First-principles data

InAsO3 (space group Pnma), (001) surface, atoms: as cut / r2SCAN+rVV10 / ionization energy (IE) calculated with a semilocal XC functional 6.84 eV / electron affinity (semilocal DFT) 4.18 eV